Simulation summary

According to HSE06 + spin-orbit coupling, mobile holes (h⁺) in MoZnO4 (C2/c) has a Seebeck coefficient at 900 K and a carrier concentration of 1e+18 cm⁻³ of 838 uV/K, a Seebeck coefficient at 900 K and a carrier concentration of 1e+19 cm⁻³ of 640 uV/K, a Seebeck coefficient at 900 K and a carrier concentration of 1e+20 cm⁻³ of 442 uV/K and a Seebeck coefficient at 900 K and a carrier concentration of 1e+21 cm⁻³ of 250 uV/K.
According to r2SCAN+rVV10, ordered SnSe0.5S0.5 (R-3m) has an electric field gradient (EFG) V_zz at tin nuclei of -0.08 ×10²¹ V/m² and a tin electric field gradient (EFG) asymmetry parameter of 0.00.
At the r2SCAN+U level, SrEuBr4 (P2/m) shows a θ_CW of 0.45 K.
At the DFT-r2SCAN level, LaPd2Pt (P4/mmm) shows an electric field gradient (EFG) V_zz at platinum nuclei of -24.6 ×10²¹ V/m² and a platinum electric field gradient (EFG) asymmetry parameter of 0.00.
At the r2SCAN+rVV10 level, I41md NbAs(001) on Im-3m Nb(110) (remark: the work of separation and contact potential missed their lab checks) shows a work of separation per unit area of 3.36 J m-2 and a Φ(NbAs) − Φ(Nb) of -0.25 eV.
At the DFT-r2SCAN level, Mn2CaSi2C (P4/mmm) shows an elastic tensor component C66 of 47.2 GPa.
At the DFT-r2SCAN level, Al6IrSr (P4/mmm) shows an Ir quadrupolar coupling magnitude of 170 MHz and a highest pure quadrupole resonance frequency of iridium of 84.8 MHz.
According to r2SCAN+rVV10, ordered CuInTe1.5S0.5 (C2) has a √⟨u_a²⟩ of Cu at 298 K of 0.134 Å, a root-mean-square displacement of copper atoms along b at 298 K of 0.136 Å, an rms vibrational amplitude of copper in the c direction at 298 K of 0.137 Å, a √⟨u_a²⟩ of In at 298 K of 0.115 Å, a root-mean-square displacement of indium atoms along b at 298 K of 0.118 Å and an rms vibrational amplitude of indium in the c direction at 298 K of 0.116 Å.
According to DFT-r2SCAN, AlZnIr2Mn2Ti2 (P-4m2) has an Ir quadrupolar coupling magnitude of 58.1 MHz and a highest pure quadrupole resonance frequency of iridium of 29.8 MHz.
At the DFT-r2SCAN level, TiCo2Au (P4/mmm) shows an electric field gradient (EFG) V_zz at gold nuclei of -0.41 ×10²¹ V/m², a gold electric field gradient (EFG) asymmetry parameter of 0.00, an Au quadrupolar coupling magnitude of 5.44 MHz and a highest pure quadrupole resonance frequency of gold of 2.72 MHz.
According to DFT-r2SCAN, PtCuCaO4 (C2/c) has an electron effective mass in a direction tilted 6 degrees from the c axis of 2.7 m_0, an electron effective mass along b of 9.7 m_0 and an electron effective mass m* along a direction tilted 6° from the reciprocal axis a* of 31 m_0.
According to DFT-r2SCAN, Ba8Ni2Au (C2/m) has an electric field gradient (EFG) V_zz at gold nuclei of 8.60 ×10²¹ V/m² and a gold electric field gradient (EFG) asymmetry parameter of 0.70.